DFT (PBEsol) predicts that MgCd2Zn3Se6 (Pmm2) has a polycrystalline transverse sound velocity of 1.994 km s⁻¹ and a Debye temperature from elastic constants of 228.6 K.
DFT (PBEsol) gives ordered Sr2Si0.5Ge0.5O4 (F222, no. 22) a polycrystalline transverse sound velocity of 2.620 km s⁻¹ and a Debye temperature from elastic constants of 352.3 K.
PET-OMAD-S (machine-learned potential) gives Sc2CuRu (P4/mmm, no. 123) a polycrystalline transverse sound velocity of 2.794 km s⁻¹ and a Debye temperature from elastic constants of 368.2 K.
DFT (PBEsol) predicts that Rh2Cu3 (I4/mmm, no. 139) has a polycrystalline transverse sound velocity of 2.463 km s⁻¹ and a Debye temperature from elastic constants of 357.0 K.
DFT (PBEsol) predicts that ScBrI2 (P21/m, no. 11) has a polycrystalline transverse sound velocity of 1.232 km s⁻¹ and a Debye temperature from elastic constants of 121.0 K.
DFT-LDA gives Zn4SSe2Te (Amm2) a polycrystalline transverse sound velocity of 2.385 km s⁻¹ and a Debye temperature from elastic constants of 281.8 K.
PET-MAD-S 1.6 (machine-learned potential) predicts that RbKN2F (C2/m, no. 12) has a polycrystalline transverse sound velocity of 2.002 km s⁻¹ and a Debye temperature from elastic constants of 245.5 K.
DFT (PBEsol) predicts that Au2CuAl (Cmmm) (remark: doubtful: it relaxed to a cell whose proportions differ from the given one's by over 8%) has a polycrystalline transverse sound velocity of 1.524 km s⁻¹ and a Debye temperature from elastic constants of 208.6 K.
PET-OMAD-S (machine-learned potential) predicts that ordered Zn0.25Hg0.75S0.25Se0.25Te0.5 (Cm, no. 8) has a polycrystalline transverse sound velocity of 1.415 km s⁻¹ and a Debye temperature from elastic constants of 154.5 K.
DFT (PBEsol) predicts that ordered Mg0.5Zn0.5O (P-4m2, no. 115) has a polycrystalline transverse sound velocity of 3.150 km s⁻¹ and a Debye temperature from elastic constants of 462.9 K.
PET-OMat-S (machine-learned potential) predicts that Zn6Se5S (P31m) has a polycrystalline transverse sound velocity of 2.362 km s⁻¹ and a Debye temperature from elastic constants of 275.8 K.
DFT (r2SCAN) predicts that Ca2SiSe5 (Cm, no. 8) has a polycrystalline transverse sound velocity of 1.668 km s⁻¹ and a Debye temperature from elastic constants of 187.0 K.